{"compound": "PtAgCu4", "space_group": "Cm, no. 8", "method": "EAM (force field)", "GH [GPa]": 28.42, "aggregate Young's modulus Y (VRH) [GPa]": 77.70, "Poisson's ratio from the Hill-averaged bulk and shear moduli": 0.367, "polycrystalline longitudinal sound velocity [km s⁻¹]": 3.382, "polycrystalline shear wave velocity [km s⁻¹]": 1.550, "θD from the mean sound velocity [K]": 221.0}
{"compound": "CuAuSn8", "space_group": "C222", "method": "PET-OMat-S (machine-learned potential)", "GH [GPa]": 10.61, "aggregate Young's modulus Y (VRH) [GPa]": 29.61}
{"compound": "SnSiO4", "space_group": "Cmmm", "method": "LDA+U", "GH [GPa]": 125.1, "aggregate Young's modulus Y (VRH) [GPa]": 321.3, "Poisson's ratio from the Hill-averaged bulk and shear moduli": 0.284, "polycrystalline longitudinal sound velocity [km s⁻¹]": 8.371, "polycrystalline shear wave velocity [km s⁻¹]": 4.596}
{"compound": "Ca3Ag3PAs2", "space_group": "P-6", "method": "PBEsol", "remark": "doubtful", "GH [GPa]": 44.11, "aggregate Young's modulus Y (VRH) [GPa]": 110.2, "elastic stiffness constant C11 [GPa]": 127.0, "elastic stiffness constant C12 [GPa]": 40.57, "elastic stiffness constant C13 [GPa]": 48.22, "elastic stiffness constant C33 [GPa]": 129.5}
{"compound": "Hg2SeTe", "space_group": "R3m", "method": "Stillinger-Weber (force field)", "GH [GPa]": 16.06, "aggregate Young's modulus Y (VRH) [GPa]": 43.19, "elastic stiffness constant C11 [GPa]": 69.68, "elastic stiffness constant C12 [GPa]": 35.92, "elastic stiffness constant C13 [GPa]": 33.34, "elastic stiffness constant C33 [GPa]": 72.72}
{"compound": "Ba2TiO4", "space_group": "I4/mmm, no. 139", "method": "PET-MAD-S 1.6 (machine-learned potential)", "GH [GPa]": 62.09, "aggregate Young's modulus Y (VRH) [GPa]": 157.0, "elastic stiffness constant C11 [GPa]": 211.2, "elastic stiffness constant C12 [GPa]": 73.55, "elastic stiffness constant C13 [GPa]": 63.93, "elastic stiffness constant C33 [GPa]": 179.1}
{"compound": "NiCu4Al7", "space_group": "Pmmm, no. 47", "method": "MACE-MPA-0 (machine-learned potential)", "GH [GPa]": 50.86, "aggregate Young's modulus Y (VRH) [GPa]": 130.9}
{"compound": "inverse perovskite Sc3AlN", "method": "MACE-MPA-0 (machine-learned potential)", "GH [GPa]": 79.81, "aggregate Young's modulus Y (VRH) [GPa]": 191.0, "elastic stiffness constant C11 [GPa]": 190.2, "elastic stiffness constant C12 [GPa]": 62.19, "elastic stiffness constant C44 [GPa]": 92.51, "Poisson's ratio from the Hill-averaged bulk and shear moduli": 0.196, "measured": "Young's modulus 249 GPa (cubic)"}
{"compound": "ordered Sn1.5Ge0.5C", "space_group": "Cm, no. 8", "method": "MACE-MPA-0 (machine-learned potential)", "GH [GPa]": 29.27, "aggregate Young's modulus Y (VRH) [GPa]": 79.27, "Poisson's ratio from the Hill-averaged bulk and shear moduli": 0.354, "empirical Vickers hardness estimate [GPa]": 4.419, "polycrystalline longitudinal sound velocity [km s⁻¹]": 4.552, "polycrystalline shear wave velocity [km s⁻¹]": 2.162}
{"compound": "SnTiS2Se2", "space_group": "P3m1, no. 156", "method": "rVV10", "GH [GPa]": 19.67, "aggregate Young's modulus Y (VRH) [GPa]": 50.17, "elastic stiffness constant C11 [GPa]": 112.5, "elastic stiffness constant C12 [GPa]": 30.64, "elastic stiffness constant C13 [GPa]": 15.17, "elastic stiffness constant C33 [GPa]": 38.20}
{"compound": "Sn5C3", "space_group": "P-43m", "method": "PET-OMat-S (machine-learned potential)", "GH [GPa]": 37.06, "aggregate Young's modulus Y (VRH) [GPa]": 95.94, "elastic stiffness constant C11 [GPa]": 116.2, "elastic stiffness constant C12 [GPa]": 58.53, "elastic stiffness constant C44 [GPa]": 43.85}
{"compound": "LiBiBr4", "space_group": "C2/m, no. 12", "method": "PBE+D3(BJ)", "GH [GPa]": 8.21, "aggregate Young's modulus Y (VRH) [GPa]": 20.84, "Poisson's ratio from the Hill-averaged bulk and shear moduli": 0.269}